Calculations on orthorhombic Co3NiAu2Cu2N2 in #69 with DFT (LDA) (remark: doubtful: it includes the strain energy of another functional's geometry) yield an energy of mixing from Ni2AuCuN and Co2AuCuN in the P4/mmm structure of 9.120 meV/atom.